With rev-vdW-DF2//r2SCAN+rVV10, we obtain for the removal of one surface atom as GeH3(g) on monolayer H-terminated Ge(110) (one H per top Ge atom) after uptake of a further 8.8 H atoms per nm² (simulation cell with a 1.36 nm² cross-section parallel to the surface) (remark: not checked against measurements; a rebuilt layer, which a real surface needn't reach; an upper bound) an E_removal (easiest site found, any ligands from the surface) of 2.53 eV.